## 4H-SiC (P63mc), Os on Si's site, in its lowest form at each charge
hybrid DFT (HSE06) results
remark: not checked against measurements
lowest diagonal component of the elastic dipole tensor in its principal axes, for charge state -1 and a Fermi level at the valence band edge (positive if it swells the crystal): 6.8 eV
intermediate principal value of the force dipole tensor (elastic dipole, positive for dilation of the crystal) in the -1 charge state, EF at the valence band top: 6.8 eV
maximum eigenvalue of the elastic dipole tensor Pij for q = -1 and EF = E_VBM (positive = expansive): 15.7 eV

## baddeleyite-type hafnium(IV) oxide, manganese-on-hafnium substitution, lowest-energy structure taken separately for each charge
DD-r2SCAN results
remark: the supercell may bias an open shell's anisotropy; not checked against measurements
lowest diagonal component of the elastic dipole tensor in its principal axes, for charge state -1 and a Fermi level at the valence band edge (positive if it swells the crystal): -6.1 eV
intermediate principal value of the force dipole tensor (elastic dipole, positive for dilation of the crystal) in the -1 charge state, EF at the valence band top: 1.1 eV
maximum eigenvalue of the elastic dipole tensor Pij for q = -1 and EF = E_VBM (positive = expansive): 1.9 eV

## α-aluminum(III) oxide (R-3c), interstitial hydrogen atom, lowest-energy structure taken separately for each charge
DD-r2SCAN results
remark: not checked against measurements
lowest diagonal component of the elastic dipole tensor in its principal axes, for charge state -1 and a Fermi level at the valence band edge (positive if it swells the crystal): -6.6 eV
intermediate principal value of the force dipole tensor (elastic dipole, positive for dilation of the crystal) in the -1 charge state, EF at the valence band top: 17.3 eV
maximum eigenvalue of the elastic dipole tensor Pij for q = -1 and EF = E_VBM (positive = expansive): 17.3 eV

## gallium mononitride, native nitrogen interstitial next to an interstitial hydrogen atom, lowest-energy structure taken separately for each charge
DFT (r2SCAN) results
remark: not checked against measurements
minimum principal component of the elastic dipole tensor for q = 0 (positive = expansive): 12.1 eV
intermediate eigenvalue of the elastic dipole tensor in charge state 0 (positive for lattice expansion): 13.6 eV
largest principal value of the elastic dipole tensor in charge state 0 (positive for lattice expansion): 24.9 eV

## indium gallium zinc oxide (P2/m), native oxygen interstitial next to a tungsten-on-indium substitution, cation-ordered cell, minimum-energy defect configuration for every charge state
DFT (r2SCAN) results
remark: not checked against measurements
lowest diagonal component of the elastic dipole tensor in its principal axes, for charge state +3 and a Fermi level at the valence band edge (positive if it swells the crystal): 0.9 eV
intermediate principal value of the force dipole tensor (elastic dipole, positive for dilation of the crystal) in the +3 charge state, EF at the valence band top: 12.6 eV
maximum eigenvalue of the elastic dipole tensor Pij for q = +3 and EF = E_VBM (positive = expansive): 29.2 eV